## O_i near the Al₂O₃/In₀.₅Ga₀.₅As(001) interface with As termination, 0.4 Å into the In0.5Ga0.5As from interface 1, the upper As-terminated (001) face of In0.5Ga0.5As against Al2O3, bonded to 3 Al at charge 0, bonded to 3 Al at charge -2
TASK results
remark: one site in one model; the defect moves or rebonds away from this site; its depth differs with its charge; the same calculation in HSE06 missed its lab check
Hubbard U of the defect level, U_eff, with q = -1 as the middle charge state: 1.73 eV

## V_Si near the SiO₂/4H-SiC(112̄0) interface, 2.3 Å into the 4H-SiC from interface 1, at a site bonded to 4 C
HSE06 results
remark: one site in one model; the defect moves or rebonds away from this site; its rebonding leaves an atom further out short of a bond; a broken-symmetry spin state; this method missed its lab check
Hubbard U of the defect level, U_eff, with q = +1 as the middle charge state: 0.76 eV
Hubbard U of the defect level, U_eff, with q = 0 as the middle charge state: 0.59 eV

## Si vacancy near the Al₂O₃/Si(001) interface, 0.2 Å into the Si from interface 1, the upper (001) face of Si against Al2O3, at a site bonded to 2 O + 2 Si
HSE06 results
remark: one site in one model; includes a wider rearrangement of the stack; the carrier is trapped on other atoms nearby; its rebonding leaves an atom further out short of a bond; not converged with the cell's size; this method missed its lab check
Hubbard U of the defect level, U_eff, with q = -1 as the middle charge state: -0.26 eV

## a-In₂O₃:O_i, at a site where it rests at charge 0 as a peroxide ion, with O bonded to In at 2.15 Å, In at 2.40 Å, and O bonded to In at 2.20 Å, In at 2.23 Å, In at 2.26 Å
DD-PBE0 results
remark: a learned potential made the glass; not checked against measurements, and a related check on crystals missed; a single hole may be bound too weakly; one site in one model; a lower form of another sort isn't counted
effective correlation energy U: -1.26 eV

## Ga_Si defect near the interface of Si₃N₄ with the polar faces of GaN, 5.6 Å into the amorphous Si3N4 from interface 1, the Ga face, (0001), of GaN against Si3N4, at a site bonded to 4 N
HISS results
remark: one site in one model; includes a wider rearrangement of the stack; involves a charge at which the stack's own anions bond to each other; its depth differs with its charge; the same calculation in HSE06 missed its lab check
Hubbard U of the defect level, U_eff, with q = 0 as the middle charge state: 0.03 eV

## In_Hf point defect close to the interface of amorphous HfO₂ on amorphous InGa₃Zn₂O₈, 1.4 Å into the amorphous HfO2 from interface 2, at a site bonded to 6 O
HISS results
remark: one site in one model; involves a charge at which the stack's own anions bond to each other; not converged with the cell's size; the same calculation in HSE06 missed its lab check
Hubbard U of the defect level, U_eff, with q = 0 as the middle charge state: -0.65 eV

## Au on Si's site near the interface of pseudomorphic Si0.75Ge0.25 on Si(001), 2.1 Å into the Si0.75Ge0.25 from interface 1, at a site bonded to 4 Si
TASK results
remark: one site in one model
Hubbard U of the defect level, U_eff, with q = 0 as the middle charge state: 0.28 eV
Hubbard U of the defect level, U_eff, with q = -1 as the middle charge state: 0.61 eV

## N_O point defect close to the interface of amorphous HfO₂ on amorphous SiO₂, 0.7 Å into the amorphous HfO2 from interface 1, at a site bonded to 1 Hf + 1 Si
HSE06 results
remark: one site in one model; this method missed its lab check
Hubbard U of the defect level, U_eff, with q = 0 as the middle charge state: -0.10 eV